With the study of a defect in HSE06 (with r2SCAN's lattice and size correction), we obtain for S-site F (F_S) in BiS6Y3 (P2_1/m) a HSE06 donor ionization energy of 0.24 eV, an acceptor transition level of the defect above the valence band maximum (HSE06) of 2.37 eV and a deepest defect energy level above the VBM or below the CBM, whichever is closer (DFT-HSE06) of 0.24 eV.

Calculations on As at an interstitial site (As_i) in PdSe3Si (C2/m) with the study of a defect in HSE06 (with r2SCAN+rVV10's lattice and size correction) yield a HSE06 donor ionization energy of 0.92 eV, an acceptor transition level of the defect above the valence band maximum (HSE06) of 1.48 eV and a deepest defect energy level above the VBM or below the CBM, whichever is closer (DFT-HSE06) of 0.92 eV.

With a hydrogen-like model (on r2SCAN's band mass), we obtain for Mg-site Bi (Bi_Mg) in CdMg5S6 (C2/m) (remark: a hydrogen-like estimate) a HSE06 donor ionization energy of 0.02 eV and a deepest defect energy level above the VBM or below the CBM, whichever is closer (DFT-HSE06) of 0.02 eV.

Calculations on Zr-site Ta (Ta_Zr) in zirconium diselenide (ZrSe2) (P-3m1) with the study of a defect in HSE06 (in r2SCAN+rVV10's lattice) yield a HSE06 donor ionization energy of 0.22 eV and a deepest defect energy level above the VBM or below the CBM, whichever is closer (DFT-HSE06) of 0.22 eV.

Calculations on H at an interstitial site (H_i) in In2Sb4SnZn (I-42m) with a hydrogen-like model (on r2SCAN's band mass) (remark: a hydrogen-like estimate) yield a HSE06 donor ionization energy of 0.00 eV and a deepest defect energy level above the VBM or below the CBM, whichever is closer (DFT-HSE06) of 0.00 eV.

Calculations on Si on Mg's site in MgGa2SiN4 (I-42m) with a hydrogen-like model (on r2SCAN's band mass) (remark: a hydrogen-like estimate) yield a HSE06 donor ionization energy of 0.05 eV and a deepest defect energy level above the VBM or below the CBM, whichever is closer (DFT-HSE06) of 0.19 eV.

With the study of a defect in HSE06 (with r2SCAN's lattice and size correction), we obtain for Ho-site Zr (Zr_Ho) in Ba3Ho2O6 (I4/mmm) (remark: 4f levels left out) a HSE06 donor ionization energy of 0.50 eV, an acceptor transition level of the defect above the valence band maximum (HSE06) of 3.99 eV and a deepest defect energy level above the VBM or below the CBM, whichever is closer (DFT-HSE06) of 0.50 eV.

Calculations on Rh on Sn's site in Bi2SnS4 (R-3m) with the study of a defect in HSE06 (with r2SCAN+rVV10's lattice and size correction) yield a HSE06 donor ionization energy of 0.20 eV and a deepest defect energy level above the VBM or below the CBM, whichever is closer (DFT-HSE06) of 0.47 eV.

With the study of a defect in HSE06 (with r2SCAN's lattice and size correction), we obtain for Zn-site Cr (Cr_Zn) in SSe2Zn3 (Cc) a HSE06 donor ionization energy of 2.09 eV, an acceptor transition level of the defect above the valence band maximum (HSE06) of 2.25 eV and a deepest defect energy level above the VBM or below the CBM, whichever is closer (DFT-HSE06) of 0.58 eV.

Calculations on Al-site N (N_Al) in AlCdSbSe (R3m) with the study of a defect in HSE06 (with r2SCAN's lattice and size correction) yield a HSE06 donor ionization energy of 1.18 eV, an acceptor transition level of the defect above the valence band maximum (HSE06) of 1.16 eV and a deepest defect energy level above the VBM or below the CBM, whichever is closer (DFT-HSE06) of 0.12 eV.

Calculations on interstitial Nb (Nb_i) in KNaNbO5Pr (P4/nmm) with the study of a defect in HSE06 (on r2SCAN's structures) (remark: 4f levels left out) yield a HSE06 donor ionization energy of 0.35 eV, an acceptor transition level of the defect above the valence band maximum (HSE06) of 4.64 eV and a deepest defect energy level above the VBM or below the CBM, whichever is closer (DFT-HSE06) of 2.11 eV.

Calculations on V on Si's site in 3C-SiC (F-43m) with the study of a defect in HSE06 (with r2SCAN's lattice and size correction) yield a HSE06 donor ionization energy of 1.07 eV, an acceptor transition level of the defect above the valence band maximum (HSE06) of 2.12 eV and a deepest defect energy level above the VBM or below the CBM, whichever is closer (DFT-HSE06) of 1.07 eV.

Calculations on Cl at an interstitial site (Cl_i) in Al2Cu2S3Te (C2) with the study of a defect in HSE06 (with r2SCAN's lattice and size correction) yield a HSE06 donor ionization energy of 1.84 eV, an acceptor transition level of the defect above the valence band maximum (HSE06) of 0.60 eV and a deepest defect energy level above the VBM or below the CBM, whichever is closer (DFT-HSE06) of 0.60 eV.

Calculations on Cl at an interstitial site (Cl_i) in scandium(III) telluride (Sc2Te3) (Fddd) with the study of a defect in HSE06 (with r2SCAN+rVV10's lattice and size correction) yield a HSE06 donor ionization energy of 0.23 eV, an acceptor transition level of the defect above the valence band maximum (HSE06) of 0.38 eV and a deepest defect energy level above the VBM or below the CBM, whichever is closer (DFT-HSE06) of 0.23 eV.

Calculations on Sc on Sr's site in Sr2SeBr2 (P-3m1) with the study of a defect in HSE06 (with r2SCAN+rVV10's lattice and size correction) yield a HSE06 donor ionization energy of 1.15 eV and a deepest defect energy level above the VBM or below the CBM, whichever is closer (DFT-HSE06) of 1.15 eV.

With the study of a defect in HSE06 (with r2SCAN's lattice and size correction), we obtain for Ga-site Ta (Ta_Ga) in cuspidine-type Ga2La4O9 a HSE06 donor ionization energy of 1.36 eV, an acceptor transition level of the defect above the valence band maximum (HSE06) of 4.48 eV and a deepest defect energy level above the VBM or below the CBM, whichever is closer (DFT-HSE06) of 1.36 eV.

With the study of a defect in HSE06 (with r2SCAN's lattice and size correction), we obtain for Mg-site Cr (Cr_Mg) in MgSSeZn (P3m1) a HSE06 donor ionization energy of 2.59 eV, an acceptor transition level of the defect above the valence band maximum (HSE06) of 2.46 eV and a deepest defect energy level above the VBM or below the CBM, whichever is closer (DFT-HSE06) of 0.61 eV.

Calculations on Cd-site Ga (Ga_Cd) in ordered CdTe0.875Se0.125 (F-43m) with a hydrogen-like model (on r2SCAN+rVV10's band mass) (remark: a hydrogen-like estimate) yield a HSE06 donor ionization energy of 0.01 eV and a deepest defect energy level above the VBM or below the CBM, whichever is closer (DFT-HSE06) of 0.01 eV.

With the study of a defect in HSE06 (with r2SCAN's lattice and size correction), we obtain for S at an interstitial site (S_i) in Li2NbO6Ta (R3) a HSE06 donor ionization energy of 1.87 eV, an acceptor transition level of the defect above the valence band maximum (HSE06) of 3.70 eV and a deepest defect energy level above the VBM or below the CBM, whichever is closer (DFT-HSE06) of 2.14 eV.

Calculations on C-site B (B_C) in ZnH2C4O4 (C2/c) with the study of a defect in HSE06 (with r2SCAN's lattice and size correction) yield a HSE06 donor ionization energy of 1.69 eV, an acceptor transition level of the defect above the valence band maximum (HSE06) of 3.08 eV and a deepest defect energy level above the VBM or below the CBM, whichever is closer (DFT-HSE06) of 1.69 eV.

Calculations on interstitial F in MgHg2Te3 (Cc) with the study of a defect in HSE06 (with r2SCAN+rVV10's lattice and size correction) yield a HSE06 donor ionization energy of 0.95 eV, an acceptor transition level of the defect above the valence band maximum (HSE06) of 0.11 eV and a deepest defect energy level above the VBM or below the CBM, whichever is closer (DFT-HSE06) of 0.11 eV.

Calculations on Sn-site Sb (Sb_Sn) in In2O5Sn (Pnma) with a hydrogen-like model (on r2SCAN's band mass) (remark: a hydrogen-like estimate) yield a HSE06 donor ionization energy of 0.01 eV and a deepest defect energy level above the VBM or below the CBM, whichever is closer (DFT-HSE06) of 0.01 eV.

Calculations on Zr on Bi's site in Bi7Ta3O18 (P1) with the study of a defect in HSE06 (with r2SCAN's lattice and size correction) yield a HSE06 donor ionization energy of 0.54 eV, an acceptor transition level of the defect above the valence band maximum (HSE06) of 3.15 eV and a deepest defect energy level above the VBM or below the CBM, whichever is closer (DFT-HSE06) of 0.54 eV.

Calculations on V on Ti's site in Ca3Ti2O7 (Cmc21) with the study of a defect in HSE06 (in r2SCAN's lattice) yield a HSE06 donor ionization energy of 1.94 eV, an acceptor transition level of the defect above the valence band maximum (HSE06) of 3.03 eV and a deepest defect energy level above the VBM or below the CBM, whichever is closer (DFT-HSE06) of 1.94 eV.